Calculated properties

With PET-OMat-S (machine-learned potential), we obtain for Ni2Cu2AlIn2 [Amm2] (remark: doubtful: the cell and its end members may not have kept one structure) an E_mix (ref. Ni2Cu2Al3 and Ni2Cu2In3, both I4mm) of 44.53 meV atom⁻¹.
With r2SCAN meta-GGA, we obtain for neutral v_{Zr} in ZrRh2Cu [Fm-3m] (32-atom supercell) an avg. 1NN radial relaxation around the defect (+ outward, − inward) of -0.191 Å and a largest displacement of a host atom of 0.191 Å.
With HSE06 hybrid DFT, we obtain for VSbO5 [C2/c] a calculated widest gap in the density of states around EF of 3.490 eV and a calculated HOMO-LUMO gap of 3.490 eV.
Calculations on the (100) surface of CaRh2GaSi [I4mm] (4.1 Å film) with r2SCAN meta-GGA yield a mean density of states in a window of roughly ±0.2 eV centred on EF of 0.702 states/eV per atom.
With HSE06 hybrid DFT, we obtain for CsRb2MgBr5 [Immm] a calculated direct band gap of 4.958 eV.
With r2SCAN meta-GGA, we obtain for Y2NiSi2 [C2/m] a mean atomic volume of 18.9 Å³ per atom.
With rev-vdW-DF2, we obtain for the Sr2Cu (101) surface [I4/mcm] (10.3 Å thick film) a mean density of states in a window of roughly ±0.2 eV centred on EF of 0.796 states/eV per atom.
Calculations on neutral v_{Bi} in SrBiAs [Cmcm] (30-atom supercell) with DFT-LDA (remark: doubtful: the cells may differ in a second way, such as a distortion that only some of them made, so their differences needn't come from the stated change) yield a mean density of states in a window of roughly ±0.4 eV centred on EF of 0.388 states/eV per atom.
With DFT (PBEsol), we obtain for the MoCo8 (110) surface [I4/mmm] (15.8 Å thick film) a mean nearest-neighbour distance of 2.404 Å, a film thickness t from the outermost nuclear positions of 13.99 Å and a shortest interatomic contact of 2.363 Å.
With DFT (PBEsol), we obtain for Co_{Mn} in manganese aluminum [Pm-3m] (1 out of 16) a mean density of states in a window of roughly ±0.4 eV centred on EF of 0.903 states/eV per atom, a spin polarisation of the electronic states near the Fermi level of -73.18 %, a total spin moment ms of the cell of 27.5 Bohr magnetons and a maximum local spin moment of 2.167 Bohr magnetons.
Calculations on Ga substituting for W (site 1 of 3) in W3VS7Te [P3m1] (1 in 12) with HSE06+D3(BJ) (remark: doubtful: it includes the strain energy of another functional's geometry) yield a substitution energy of 4.68 eV.
Calculations on a substitutional vanadium impurity at the Ti site in Ni3Sn-type Ti3In (1 out of 18) with HSE06 hybrid DFT (remark: doubtful: it includes the strain energy of another functional's geometry) yield a substitution energy of 0.40 eV.